Computed values

Compound, System, Method, Remark, Mean Born effective charge Z*aa of Ti [e], Site-averaged b-axis Born effective charge of titanium [e], Mean Ti Born charge Z* parallel to the c axis [e], Mean Born effective charge Z*aa of Hf [e], Site-averaged b-axis Born effective charge of hafnium [e], Mean Hf Born charge Z* parallel to the c axis [e]
anatase TiO2 with 1 Hf for Ti in 8 formula units, "(101) film at -2% biaxial strain, space group Cm, the ideal anatase cell's axes", PBEsol on r2SCAN+rVV10 geometries, not checked against measurements, 6.18, 6.64, 5.47, 5.68, 5.90, 5.69